Computed values

formula, space group, functional, remark, result
BaMg2(PO4)2, R-3, r2SCAN, -, energy separation between the two highest valence bands 0.00 eV
rubidium copper indium chloride (RbCuInCl6), C2, HSE06, -, calculated band gap Eg 2.93 eV
sodium osmium chloride (NaOsCl6), P42/m, r²SCAN+rVV10, -, effective mass of conduction electrons within the a–b plane 11 m₀; electron m* (∥ c) 5.0 m₀
YRh4Sn3, R-3m, r2SCAN, -, absorption cross section per unit volume of a small sphere in water from 400 to 700 nm 17 μm²/μm³; absorption cross section per unit volume of a small sphere in water from 700 to 1350 nm 7.9 μm²/μm³
Sr3Cu8Zn3, Immm, r2SCAN, -, strontium 4d density of states at the Fermi energy per eV per strontium atom 0.51; copper 3d density of states at the Fermi energy per eV per copper atom 0.077; zinc 3d density of states at the Fermi energy per eV per zinc atom 0.007
K2Co(SeO4)2·2H2O, P-1, r²SCAN+U, -, calculated Eg (direct) 3.69 eV
ordered Hf0.2Zr0.8, Imma, r2SCAN, -, absorption cross section per unit volume of a small sphere in water from 400 to 700 nm 13 μm²/μm³; absorption cross section per unit volume of a small sphere in water from 700 to 1350 nm 4.8 μm²/μm³
AuRhS2, R-3m, r2SCAN, -, effective mass of conduction electrons within the a–b plane 0.45 m₀; electron m* (∥ c) 0.27 m₀
magnesium niobium vanadium oxide (MgNb4VO12), P1, r²SCAN+U, -, average Bader charge of Mg 1.76 e; average Bader charge of Nb 2.86 e; average Bader charge of V 1.66 e; average Bader charge of O -1.24 e
rubidium barium nickel fluoride (RbBa2Ni2F11), I4/mmm, r²SCAN+U, -, magnitude of CQ(Ba) 17.1 MHz; max. NQR freq. (Ba) 8.57 MHz; principal component of the electric field gradient at the nickel site -14.0 ×10²¹ V/m²; EFG asymmetry parameter η at the Ni site 0.00; magnitude of CQ(Ni) 55.0 MHz; max. NQR freq. (Ni) 27.5 MHz
barium magnesium silver germanide (Ba2Mg3AgGe4), P-4m2, r2SCAN, -, absorption cross section per unit volume of a small sphere in water from 400 to 700 nm 15 μm²/μm³; absorption cross section per unit volume of a small sphere in water from 700 to 1350 nm 11 μm²/μm³
cesium barium cobalt oxide (Cs2BaCo2O6), C2/m, r²SCAN+U, -, V/N 21.7 Å³ per atom
Sr2Rh4GeBi3, P-4m2, r2SCAN, -, Drude plasma frequency 3.97 eV; rms electron group velocity at EF 4.95 ×10⁵ m/s; ρλ 16.0 ×10⁻¹⁶ Ω m²; plasma frequency along the direction where it is lowest 2.86 eV; maximum plasma frequency 4.42 eV; best-axis ρλ 12.4 ×10⁻¹⁶ Ω m²
Li5InSe4, Pmmn, r2SCAN, -, average Bader charge of Li 0.89 e; average Bader charge of In 1.13 e; average Bader charge of Se -1.39 e
Rb-Ra-Bi compound RbRaBi, P63/mmc, r²SCAN+rVV10, -, n(Rb 4p) per atom summed over filled states 6.0; occupied Rb 4p band center relative to the valence band maximum -13.08 eV; n(Bi 6s) per atom summed over filled states 1.9; occupied Bi 6s band center relative to the valence band maximum -9.71 eV; n(Bi 6p) per atom summed over filled states 4.9; occupied Bi 6p band center relative to the valence band maximum -1.27 eV
RbHgF5, C2/m, r2SCAN, -, bulk modulus B0 21 GPa
Sr-Ni-Sn compound SrNiSn2, R-3m, r2SCAN, -, imaginary part of the interband dielectric function at 3 eV 10; imaginary part of the interband dielectric function at 5 eV 8.8
barium ruthenium oxide (Ba5Ru3O12), Pnma, r2SCAN, -, electron effective mass me* along the b direction 4.3 m₀
Sr-Ru-Ir-Sn compound SrRuIrSn2, P4/nmm, r2SCAN, -, calculated band gap Eg 0.00 eV
PtCu3Zn, C2/m, r2SCAN, -, absorption cross section per unit volume of a small sphere in water from 400 to 700 nm 23 μm²/μm³; absorption cross section per unit volume of a small sphere in water from 700 to 1350 nm 3.5 μm²/μm³
CoICl, Pna21, r²SCAN+U+rVV10 shifted to the HSE06 gap, -, n∞ 1.96; optical dielectric constant 3.83; real part of the complex refractive index at 589 nm 2.04; static electronic birefringence 0.075; birefringence at 589 nm 0.094; Abbe number 14
Zr-Cr-Bi compound Zr6CrBi2, P-62m, r2SCAN, -, ρ × λ (worst axis) 47.4 ×10⁻¹⁶ Ω m²; spin polarization P of the electric current 41 %
Hf3ZnAl2, P4/mmm, r2SCAN, -, hafnium 5d density of states at the Fermi energy per eV per hafnium atom 1.25; zinc 3d density of states at the Fermi energy per eV per zinc atom 0.028; aluminum 3p density of states at the Fermi energy per eV per aluminum atom 0.27
RbTeSe, C2, r²SCAN+rVV10, -, n(Se 4p) per atom summed over filled states 4.8; occupied Se 4p band center relative to the valence band maximum -1.73 eV
platinum selenide (Pt3Se4), Fd-3m, r2SCAN, "metallic, and in good metals electrons carry most of the heat", Pugh's ductility index (B/G) 3.70; longitudinal sound velocity vL 3.96 km s⁻¹; transverse elastic wave velocity vt 1.76 km s⁻¹; average elastic wave velocity vm 1.99 km s⁻¹; characteristic Debye temperature Θ 215 K; minimum lattice contribution to the thermal conductivity 0.55 W m-1 K-1
Ti-Ru-Sn compound Ti5Ru6Sn, Immm, r2SCAN, -, second-order elastic constant C11 381 GPa; second-order elastic constant C12 131 GPa; second-order elastic constant C13 173 GPa; second-order elastic constant C22 425 GPa; second-order elastic constant C23 128 GPa; second-order elastic constant C33 379 GPa
L21 Pd2MnSn, -, r2SCAN, "metallic, and in good metals electrons carry most of the heat", Pugh's ductility index (B/G) 4.00; longitudinal sound velocity vL 4.37 km s⁻¹; transverse elastic wave velocity vt 1.89 km s⁻¹; average elastic wave velocity vm 2.14 km s⁻¹; characteristic Debye temperature Θ 251 K; minimum lattice contribution to the thermal conductivity 0.71 W m-1 K-1
barium aluminum niobium sulfide (Ba2AlNbS6), R-3m, HSE06, -, calculated band gap Eg 0.83 eV
Hf-Co-Ir-Cu compound Hf4Co2IrCu, R-3m, r2SCAN, -, Drude plasma frequency 2.99 eV; rms electron group velocity at EF 4.04 ×10⁵ m/s; ρλ 23.4 ×10⁻¹⁶ Ω m²; plasma frequency along the direction where it is lowest 2.92 eV; maximum plasma frequency 3.12 eV; best-axis ρλ 21.2 ×10⁻¹⁶ Ω m²
Sr-La-Au compound SrLa4Au5, P4/mmm, r2SCAN, -, unscreened intraband plasma energy 4.60 eV; minimum unscreened plasma energy over polarizations 3.96 eV; lowest plasmon energy 10.46 eV; −ε′/ε″ (633 nm) 0.44; absorptance averaged over the solar spectrum in the opaque limit 37 %; T_vis of a 10 nm film 41 %
rubidium manganese telluride (RbMnTe2), I-4m2, r²SCAN+rVV10, "metallic, and in good metals electrons carry most of the heat", Pugh's ductility index (B/G) 2.52; longitudinal sound velocity vL 2.84 km s⁻¹; transverse elastic wave velocity vt 1.45 km s⁻¹; average elastic wave velocity vm 1.62 km s⁻¹; characteristic Debye temperature Θ 148 K; minimum lattice contribution to the thermal conductivity 0.30 W m-1 K-1
rubidium calcium copper chloride (Rb2CaCu2Cl6), C2/m, r²SCAN + spin-orbit coupling, -, valence-band spin splitting 0.00 meV; valence-band spin-splitting coefficient α 0.00 eV Å; spin-orbit-induced spin splitting in the conduction band 0.00 meV; spin-splitting parameter α of the conduction band 0.00 eV Å